{"compound": "AlZn", "space_group": "R-3m", "system": "(0001) surface plane", "method": "the study of adsorption in HSE06 (starting from r2SCAN's structures)", "E_ads(Cl) from HSE06 [eV]": -0.66}
{"compound": "CoNi3Te8", "space_group": "R-3m", "system": "(11-20) surface plane", "method": "the study of adsorption in HSE06 (starting from r2SCAN's structures)", "remark": "on one of two sides that nearly tie", "E_ads(Cl) from HSE06 [eV]": -0.03}